DFT results

Calculations on a 2D sheet of 3R-MoS₂ (3 layers) with DFT-LDA (remark: doubtful) yield a CBM depth below vacuum of 4.45 eV. Experiment gives MoS2 (P63/mmc) an electron affinity of 4 eV.

Calculations on the (010) surface of Bi2Sb2Se3Te3 (space group Cm) (4.2 Å film) with DFT (PBE) yield a CBM depth below vacuum of 3.47 eV.

With DFT-LDA, we obtain for the (11-20) surface of Cd2Zn3S4Se (space group R3m) (4.0 Å film) (remark: doubtful: it includes the strain energy of another functional's geometry) a surface energy of 0.48 J/m2.

With DFT (PBE), we obtain for the neutral point defect Va(W) in hexagonal W₂TaN₃ (space group P6̄m2) (24-atom cell, from the pure elements) a defect formation energy of -2.13 eV.

Calculations on the (100) surface of LaPd2Sb2 (space group P4/nmm) (7.0 Å film) with DFT (PBE) (remark: doubtful: the average over energy may be far from the value at the Fermi level itself, and can even change the other way) yield a density of electronic states g(E) within roughly 0.2 eV on either side of the Fermi level of 0.558 states/eV per atom.

Calculations on the point defect In(Si) in hexagonal TaSiC₂ (space group P6₃mc) (1 in 8) with RPBE (remark: doubtful: it includes the strain energy of another functional's geometry) yield an energy of substitution of 1.73 eV.

Calculations on orthorhombic SnTi₃ (space group Cmcm) with DFT (PBEsol) yield a density of electronic states g(E) within roughly 0.2 eV on either side of the Fermi level of 0.932 states/eV per atom.

With DFT (PBEsol), we obtain for the (1 0 0) tetragonal Ga₃In₂PAs₄ surface (space group I4̄m2) (8.2 Å film) a VBM depth below vacuum of 4.92 eV.

With PBE+D3(BJ), we obtain for the point defect As(Te) in trigonal Sn₂S₂SeTe (space group P3m1) (1 in 4) a lattice parameter a of 3.756 angstrom, a length of lattice vector c of 12.28 angstrom, a mean dopant-site bond length (CN = 3) of 2.703 angstrom and a volume change per atom of -1.147 %.

With DFT (PBE), we obtain for the (1 0 0) tetragonal Zn₄CdS₅ surface (space group I4̄m2) (7.8 Å film) a CBM depth below vacuum of 3.91 eV.

With AM05, we obtain for the (101̄0) epsilon-TaN surface (space group P6̄2m) (12.0 Å film) a work function Φ of 3.86 eV. When TaN (phase not stated) is measured, the work function is 4.3 eV (film, approximate, gate metal).

Calculations on CaCu5-type Ni₅La with DFT (PBEsol) yield a density of electronic states g(E) within roughly 0.4 eV on either side of the Fermi level of 1.082 states/eV per atom, a spin polarisation in the vicinity of the Fermi level of -28.69 % and a largest on-site spin moment of 0.347 μB.

Calculations on orthorhombic MoWNbSi₆ (space group Fmm2) with DFT (PBEsol) (remark: without LO-TO splitting) yield a top zone-centre optical mode of 413 cm⁻¹.

Calculations on a 2D sheet of monoclinic WSSe (space group Cm) (1 layer) with TPSS (remark: doubtful: it includes the strain energy of another functional's geometry) yield an E_f of -0.68 eV per atom.

Calculations on the (110) surface of Lu2Si2O7 (space group C2/m) (15.9 Å film) with DFT (PBE) yield a ⟨dNN⟩ of 1.739 angstrom, a film thickness t from the outermost nuclear positions of 14.87 angstrom and a minimum interatomic distance of 1.627 angstrom.

With DFT (PBE), we obtain for monoclinic Zn₄CdS₃Se₂ (space group Cm) a theoretical band gap of 1.44 eV.

With optB86b-vdW, we obtain for the (100) surface of tetragonal CsO2 (space group I4/mmm) (4.5 Å film) a density of electronic states g(E) within roughly 0.2 eV on either side of the Fermi level of 2.104 states/eV per atom.

Calculations on the (112̄0) trigonal Hg₂STe surface (space group P3m1) (8.8 Å film) with DFT-LDA yield a theoretical band gap of 0.79 eV.

With DFT (PBEsol), we obtain for tetragonal Ru₂TiTa (space group P4/mmm) an E_f of -0.53 eV per atom.

Calculations on the point defect As(Si) in rhombohedral Ge₃Si (space group R3m) (1 in 7) with PET-OMat-S (machine-learned potential) yield an energy of substitution of 0.17 eV.

Calculations on monoclinic AgPS₃ (space group C2/m) with HSE06@PBE yield a theoretical smallest valence-to-conduction band gap at the same k-point of 2.761 eV.

With DFT (PBE), we obtain for hexagonal Au₃Sc (space group P6₃/mmc) a lattice parameter a of 5.976 angstrom, a length of lattice vector c of 4.787 angstrom, a density of 14.27 g/cm^3, a ⟨dNN⟩ of 2.949 angstrom and a minimum interatomic distance of 2.949 angstrom.

With DFT (PBEsol), we obtain for orthorhombic NiPtCoFe (space group Pmm2) (remark: without LO-TO splitting) a top zone-centre optical mode of 251 cm⁻¹.

With AM05, we obtain for Au substituting for Pd (next to 2 In, 3 Mn, 1 Pd and 6 Rh) in MnRh2Pd2In (space group Pm) (25% Au) a density of electronic states g(E) within roughly 0.4 eV on either side of the Fermi level of 0.853 states/eV per atom, a spin polarisation in the vicinity of the Fermi level of 22.28 %, a total magnetic moment per cell of 7.48 μB and a largest on-site spin moment of 3.568 μB.

Calculations on cubic Mg₃P₂ (space group Pn3̄m) with WC yield a theoretical widest gap in the density of states around EF of 0.982 eV and a theoretical HOMO-LUMO energy gap ΔEHL of 0.982 eV. Measurements on Mg3P2 (Ia-3) find a band gap of 1.6 eV (approximate value).

With DFT (PBE), we obtain for triclinic In₆CdAs₄Sb₃ (space group P1) (far pair) a theoretical HOMO-LUMO energy gap ΔEHL of 0.000 eV.

Calculations on the (1 1 0) tetragonal Cu₂Ni₃ surface (space group I4/mmm) (5.2 Å film) with SevenNet-l3i5 (machine-learned potential) yield a surface energy of 1.81 J/m2.

Calculations on trigonal Mo₂S₃Te (space group P3m1) with r2SCAN+rVV10 yield a lattice parameter a of 3.260 angstrom and a length of lattice vector c of 12.84 angstrom.

With DFT (PBE), we obtain for the point defect N(C) (site 5 of 5) in trigonal W₂Si₃C₅ (space group P3m1) (6.67% N) (remark: doubtful: the cells may differ in a second way, such as a distortion that only some of them made, so their differences needn't come from the stated change) a density of electronic states g(E) within roughly 0.4 eV on either side of the Fermi level of 0.342 states/eV per atom.

With r2SCAN meta-GGA, we obtain for the (1 1 0) tetragonal NaRbF₂ surface (space group P4/mmm) (5.3 Å film) a surface energy of 0.10 J/m2.

Calculations on the point defect Ta(Hf) in rhombohedral HfTiCN (space group R3m) (1 in 7) with TPSS yield a density of electronic states g(E) within roughly 0.4 eV on either side of the Fermi level of 0.300 states/eV per atom.

With DFT (PBEsol), we obtain for the (11-20) surface of Y2ScAlO6 (space group P-6m2) (5.3 Å film) a VBM depth below vacuum of 4.87 eV.